Simulation summary

1. unpassivated, adsorbate-free Si(001) surface, 2×1, reaction GeH4(g) → GeH3* + H* (dissociative adsorption; GeH3 goes to the P atom and H to the Si atom) at the two atoms of one dimer (bare Si and bare P), 2.36 nm² cell: RPBE//r2SCAN+rVV10 (remark: r2SCAN+rVV10 missed its lab check on barriers) E_a from the adsorbed state 0.36 eV, transition-state energy relative to the separated reactants 0.54 eV, reverse barrier 1.55 eV, overall activation energy, largest rise from any state to a later one 0.54 eV